First-principles data

| compound | system | functional | remark | energy of the transition state less that on the clean surface, both relative to the gas [eV] |
|---|---|---|---|---|
| surface reaction Mo(C6H6)2* → Mo(cyclo[CCHCHCHCHCH])(C6H6)* + H* on Mo(321) precovered to 1.2 × 10¹⁴ C6H6 per cm² | periodic surface cell of 1.67 square nanometres | rev-vdW-DF2 | this method missed its lab check on clean surfaces' barriers; the clean surface was searched harder than the layer; DFT didn't follow the whole path | 0.78 |
| the reaction SiH3N(CH3)2* → SiH2N(CH3)2* + H* on Si-terminated tetragonal WSi2(112) precovered with 9.6 CO per nm² | 1.24 nm² cell | rev-vdW-DF2 | this method missed its lab check on clean surfaces' barriers; the layer has a lower arrangement that the search missed; the barrier may be far too high, as the path may not begin at the reactant's lowest pose; the saddle has no imaginary mode on a rigid slab; the surface itself rearranges; counts from the reactant's rearranged layer; the search may have missed a lower arrangement of the layer; may include a further rebuilding of the surface; the layer is metastable | 1.07 |
| splitting of surface-bound CH3CH2OH into surface-bound CH3CHOH and H on the rhodium (111) surface already carrying 1.9 cyclopentadienyl ligands per square nanometer | periodic surface cell of 1.57 square nanometres | rev-vdW-DF2 | this method missed its lab check on clean surfaces' barriers; it binds differently on the clean surface; the clean surface's cell may differ in width | 0.07 |
| reaction Ti(N(CH3)2)2Cl2* → Ti(N(CH3)2)2Cl* + Cl* on Al-terminated Al3Ti(110) precovered with 17.1 H per nm² | periodic surface cell of 1.4 square nanometres | r²SCAN+rVV10//rev-vdW-DF2 | the same calculation in rev-vdW-DF2 missed its lab check on clean surfaces' barriers; the barrier may be far too high, as the path may not begin at the reactant's lowest pose; the layer rearranges into a higher form than its reference, and a lower one may exist; the search may have missed a lower arrangement of the layer; it binds differently on the clean surface | 1.02 |
| SiH3N(CH3)2* → SiH2N(CH3)2* + H* step on PtSi(011) with Si termination, axes b < a < c, and 6.3 Cl per nm² preadsorbed | periodic surface cell of 1.58 square nanometres | rev-vdW-DF2 | this method missed its lab check on clean surfaces' barriers; it binds differently on the clean surface | 1.54 |
| reaction Ir(MeCp)(cod)* → Ir(cyclo[C(CH2)CHCHCHCH])(cod)* + H* on Ir(111) precovered with 7.4 O per nm² | 1.61 nm² cell, cod: 1,5-cyclooctadiene | rev-vdW-DF2 | this method missed its lab check on clean surfaces' barriers; it binds differently on the clean surface | 0.45 |
| surface reaction Si2Cl6(ads) → 2 SiCl3(ads) on Si-terminated tetragonal MoSi2(112) with 6.5 Cl per nm² coadsorbed | periodic surface cell of 1.24 square nanometres | optB88-vdW//rev-vdW-DF2 | the same calculation in rev-vdW-DF2 missed its lab check on clean surfaces' barriers; the surface itself rearranges; the layer rearranges into a higher form than its reference, and a lower one may exist; may include a further rebuilding of the surface; a lower path, on which other bonds change too, may exist; the clean surface's value is doubtful | 3.11 |
| reaction Si2Cl6* → 2 SiCl3* on Si-terminated NbSi2(10-12) precovered with 7.8 Cl per nm² | periodic surface cell of 1.53 square nanometres | r²SCAN+rVV10//rev-vdW-DF2 | the same calculation in rev-vdW-DF2 missed its lab check on clean surfaces' barriers; the surface itself rearranges; counts from the reactant's rearranged layer; the top may be too high, as its layer is in a higher form than the reactant's; the clean surface's value is doubtful; only an estimate, as no saddle converged | 4.84 |